Calculated properties

* AlMnB [C2/m, No. 12]: r2SCAN calculated HOMO-LUMO gap 0.093 eV